PBEsol gives monoclinic Ti2CrN3 in C2/m (under +3% shear between [010] and [001]) a calculated band gap of 0.0 eV.